cubic LiPtAl2 (#225), neutral Al on the Li site (Al(Li)), 32-atom cell, μi = μi(pure element) | LDA (remark: doubtful: it includes the strain energy of another functional's geometry) | formation energy 1.9 eV
triclinic Mo4Te3S5 (#1), neutral Te on the S site (Te(S)) (site 5 of 5), 24-atom cell, μi = μi(pure element) | r2SCAN+D3(BJ) | formation energy 1.1 eV
rhombohedral HfTiCo2Sb2 (#160), neutral Co on the Hf site (Co(Hf)), 24-atom cell, μi = μi(pure element) | r2SCAN (remark: doubtful: it includes the strain energy of another functional's geometry) | formation energy 3.1 eV
tetragonal NbSF2 (#123), neutral native S interstitial (S(i)), 32-atom cell, μi = μi(pure element) | PET-MAD-S 1.6 (machine-learned potential) | formation energy -1.2 eV
HfPtS2Se2 (Pm), neutral Pt-on-S antisite (next to 1 Hf and 2 Pt), 24-atom cell, from the pure elements | rev-vdW-DF2 | formation energy 1.6 eV
monoclinic Mo4S2SeTe5 (#6), neutral Te vacancy (V(Te)) (site 4 of 5), 24-atom cell, μi = μi(pure element) | PET-OMat-S (machine-learned potential) (remark: doubtful: it includes the strain energy of another functional's geometry) | formation energy 2.2 eV
rhombohedral Mg4SiGe (#166), neutral Ge on the Si site (Ge(Si)), +1.6% biaxial strain in the (0001) plane (cubic {111}), 24-atom supercell, referenced to the pure elements | r2SCAN (remark: doubtful: it includes the strain energy of another functional's geometry) | formation energy -0.5 eV
trigonal PbCdI4 (#156), neutral Cd on the Pb site (Cd(Pb)), 24-atom cell, μi = μi(pure element) | revPBE+D3(BJ) | formation energy 0.3 eV
tetragonal Zr2GeSiO8 (#82), neutral native Si interstitial (Si(i)), 24-atom cell, μi = μi(pure element) | PBE | formation energy 4.7 eV
TiNbRu4Al2 (P4/mmm), neutral Ti-on-Al antisite (site 2 of 2), 32-atom cell, from the pure elements | PBEsol | formation energy -0.1 eV
In4Sb2AsP (P-42m), neutral P-on-Sb antisite, 32-atom cell, from the pure elements | LDA (remark: doubtful: it includes the strain energy of another functional's geometry) | formation energy 0.2 eV
orthorhombic Ti2NbMoAl12 (#47), neutral Al vacancy (V(Al)) (site 3 of 6), 32-atom cell, μi = μi(pure element) | PET-OMat-S (machine-learned potential) | formation energy 1.8 eV